Simulation summary

ωB97X-D3(BJ) gives the reactant complex of the gas-phase abstraction Ru(CH3)Cp(CO)2 + H → Ru(CH2)Cp(CO)2 + H2 (spin multiplicity 2) a r(C–H) of the scissile bond of 1.10 angstrom, a C-H MBO (bond broken on reaction) of 0.97, a hydrogen–hydrogen distance for the bond formed by the reaction of 3.18 angstrom and a MBO(H–H) for the bond made in the reaction of 0.00.

r²SCAN+rVV10 predicts that the reaction Si-CH3 + HF → Si-F + CH4 of one molecule with one Si-CH3 bond in low-k organosilicate glass (SiCOH) with a 1:3 CH3:Si ratio (Si<sub>30</sub>C<sub>10</sub>O<sub>55</sub>H<sub>30</sub> supercell) (one site picked for a low-lying product, d(Si–C) = 1.83 Å, attacked Si bound to 3 O + 1 C, leaving C to 3 H + 1 Si, ∠Si–C–X = 110°, 111°, 112°) (remark: not checked against measurements; the glass is a bond-switching model) has an E(pre-reaction complex) − E(empty glass) − E(free molecule) of -0.14 eV.

GGA-PBEsol gives t-Hf<sub>0.5</sub>Zr<sub>0.5</sub>O<sub>2</sub>:Ga (P42/nmc) with 6.25% Ga on the cation sublattice and 1.56% charge-compensating V_O on the O sublattice (film constrained in plane to the (111) net of the polar phase, biaxially strained by +3%, own lowest-energy orientation, alloy modeled by one Hf<sub>15</sub>Zr<sub>15</sub>Ga<sub>2</sub>O<sub>63</sub> SQS) (remark: not checked against measurements; the tetragonal cell is distorted, and is tetragonal only on average) a shortest cell edge in the pseudocubic setting of 5.091 angstrom, an intermediate pseudo-cubic cell parameter of 5.104 angstrom and a longest edge of the pseudocubic cell of 5.234 angstrom.

RPBE//rev-vdW-DF2 gives scission of surface-bound CHCHCHCHC into surface-bound CHCHCHC and CH on the N/Ti termination of TiN(100) an energy barrier for the surface reaction from the adsorbed initial state of 1.33 eV.

HSE predicts that substitutional nitrogen on the sulfur sublattice of an unsupported 2H-MoS<sub>2</sub> monolayer at 4% tensile biaxial strain (remark: such sites, shapes and spins missed their lab check) has a net spin magnetic moment (q = -1) of 0.0 μ_B, a N–Mo bond length to the nearest neighbor (q = -1) of 2.02 angstrom and a net Bader charge of N in the -1 charge state of -1.18 e.

RPBE predicts that copper diffusion along the (11-24)[1-100] symmetric tilt grain boundary in hexagonal close-packed ruthenium (remark: the same calculation in r2SCAN missed its lab check) has an E(substitutional Cu) − E(most stable Cu state there) of 0.00 eV, an energy of the Cu–vacancy pair on the Ru lattice sites above the Cu ground-state configuration there of 1.33 eV and an excess energy of interstitial or interstitialcy Cu over the most favorable Cu state there of 0.59 eV.

GGA-PBEsol predicts that wurtzite AlN doped with 25% Sc on the cation sites ((0001) layer, +3% biaxial strain, one quasi-random Al<sub>36</sub>Sc<sub>12</sub>N<sub>48</sub> structure, lowest polarization-inversion path found with no constraint on the path, 48 formula units) (remark: not checked against measurements) has an energy barrier for polarization reversal of 49.1 meV per formula unit.

HSE06 at r²SCAN's lattice gives the Na–C complex (Na<sub>i</sub>–C<sub>Si</sub>) in quartz (SiO<sub>2</sub>) (No. 154) (charge 0, C1 symmetry, local vibrational mode: the highest of 2, mainly a stretch of O-C) (remark: its lab check passed, but had no case like this) a harmonic wavenumber ν̃ of 1387 cm-1.

HSE06//r²SCAN+rVV10 gives the reaction HCl(g) → HCl(surface, split or whole) on Si(111) terminated with 1 ML H (one per top Si atom) and loaded with 3.5 HCl/nm² (A = 1.15 nm² per surface cell) (remark: r2SCAN+rVV10 missed its lab check on metals; a rebuilt layer, which a real surface needn't reach) an integral reaction energy at this coverage, averaged from zero coverage of -0.47 eV and a ΔE<sub>r</sub> averaged over the coverage interval starting at 2.6 nm⁻² and ending at this coverage of -0.74 eV.

HSE06 on r²SCAN geometries gives an In atom (bonded to 5 O at 2.09 to 2.27 Å) in amorphous oxide of In and Ga in the atomic ratio 2:1 (no defects, quench #1) (remark: such values missed their lab check, which had only other elements; a learned potential made the glass) a ¹¹⁵In NQCC (C_Q) of 256 MHz.

a mean-field microkinetic model on RPBE//rev-vdW-DF2 (worse than guessing on published processes) gives thermal ALD of Ir on Ir(111) from Ir(CH2CHCH2)3, then (CH3)2NNH2 (doses: 10 Pa for 2 s then 100 Pa for 10 s, with 5 s purges) (remark: this model missed its lab check; the precursor already loosens a ligand as it lands; the model has no sink for the precursor's carbon, so any that stays limits growth; no growth of Ir; that may be false, as this functional puts deposition too far uphill) a net Ir loading per cycle at T = 300 °C of 0.00 atoms/nm² and a net Ir loading per cycle at T = 400 °C of 0.00 atoms/nm².

rev-vdW-DF2 gives H<sub>2</sub>O on Pt(111) precovered with 0.25 ML O in fcc sites, (2×2) cell (adsorbed without dissociation, 0.94/nm²) a shortest bond from adsorbate O to surface Pt of 2.37 angstrom.